| Compound | Symmetry | Case | Method | Result |
|---|---|---|---|---|
| NiAs-type VP | P63/mmc | (10-10) surface, 5.3 Å film | rVV10 | E_vac − E_F 5.0 eV |
| PtTiS₃Te | - | nanosheet | PBEsol | ⟨d_NN⟩ 2.392 angstrom; height difference Δz between the highest and lowest atoms 3.252 angstrom; unit cell dimension a 3.470 angstrom; cell length b 5.900 angstrom; mean S–neighbor distance (3 nearest neighbors) 2.395 angstrom |
| manganese platinum sulfide MnPtS₄ | No. 10 | nanosheet, thickness 1 layer | LDA | ionization potential (IP) 6.3 eV |
| ordered Ta₀.₆Nb₀.₄ | No. 12 | (001) facet, film 15.4 angstroms in thickness | LDA | surface formation energy 2.7 J m-2 |